Simulation summary

Calculations on gaseous LaH(tBu)2⁺ (doublet, cation of: bis(tert-butyl)hydridolanthanum) with ωB97X-D3(BJ) yield a distance from central La to ligand H of 2.086 Å, a minimum center–ligand bond length r(La–C) of 2.375 Å, a longest La(center)–C(ligand) distance of 2.694 Å, a C–La–C valence angle of 97 °, a smallest C–La–H bond angle of 100 ° and a maximum C-La-H angle of 115 °.